Q: What does r2SCAN+DMFT at 600 K with a fixed double counting, paramagnetic, with an assumed rate for phonons give for CoNi3 (P63/mmc, #194) (double counting: fixed, bands: r2scan, kelvin: 600)?
A: The dc resistivity ρ at T = 600 K (DMFT) is 43 μΩ cm.

Task: estimate the r2SCAN+DMFT at 600 K, paramagnetic, with an assumed rate for phonons result for La2FeN2 (I4/mmm, #139) (double counting: following, bands: r2scan, kelvin: 600).
Answer: dc resistivity ρ at T = 600 K (DMFT) 136 μΩ cm and S (DMFT, 600 K) 8 μV K⁻¹